Q: What does HSE06 hybrid DFT give for the complex formed by carbon on a lattice site and interstitial copper in elemental silicon (remark: C_Si–Cu_i(0) is lower with its parts further apart; the host may rearrange around C_Si–Cu_i(-1))?
A: The metastable acceptor ionization energy (0/-) is 0.87 eV and the metastable (0/-) level's depth below the conduction band minimum is 0.27 eV.